Computed values

Q: What does HSE06 give for indium nitride (+3.38% shear strain between [1-100] and [11-20])?
A: The theoretical minimum direct band gap is 0.657 eV, the energy difference ΔE with respect to the unstrained lattice is 3.400 meV atom⁻¹ and the tangential stress is 2.123 GPa.
Measurements on unstrained InN (P63mc) find a band gap of 0.7 eV (300 K, direct).

Task: estimate the LDA (VWN) result for InCuO [R-3m] (remark: doubtful: the average over energy may be far from the value at the Fermi level itself, and can even change the other way).
Answer: electronic DOS in a window of about ±0.4 eV centered on the Fermi energy 0.247 states/eV per atom

Q: What does MS-B86bl give for β-uranium disilicide (+2% biaxial strain in the (10-10) plane)?
A: The theoretical band gap is 0.00 eV.

Task: estimate the HSE06 result for trigonal Cs₃BiAs₆Se₁₂ [P3̄, #147].
Answer: cell volume per atom 34.9 A^3/atom

Q: What does r2SCAN give for trigonal PbBiPO₆ [P312, #149] (on the lattice of BaBiPO6)?
A: The bulk modulus K is 81 GPa.

Q: What does rVV10 give for trigonal MoNbSe₂Te₂ [P3m1, #156]?
A: The ΔE_f is -0.36 eV atom⁻¹.

Task: estimate the PET-OMat-S (machine-learned potential) result for orthorhombic ErRu₂GaC [Cmcm, #63] (remark: without LO-TO splitting).
Answer: highest-frequency Γ mode without LO–TO splitting 898 cm^-1

Task: estimate the PBEsol result for orthorhombic Y₂MnCuSi₄ [Amm2, #38].
Answer: cell volume per atom 16.5 A^3/atom

Q: What does HSE06 give for orthorhombic Co₄Ni₅Pt [Amm2, #38] (remark: doubtful: it includes the strain energy of another functional's geometry)?
A: The ΔE_f is -0.15 eV atom⁻¹.

Task: estimate the B3LYP result for orthorhombic Ba₂LaAcO₄Cl₂ [Amm2, #38].
Answer: theoretical band gap 4.82 eV

Task: estimate the HSE06 result for CsCdSbP2 [C2/m].
Answer: theoretical minimum direct band gap 0.657 eV

Task: estimate the MS2 result for monoclinic PtVMoTe₆ [Cm, #8].
Answer: electronic DOS in a window of about ±0.2 eV centered on the Fermi energy 0.336 states/eV per atom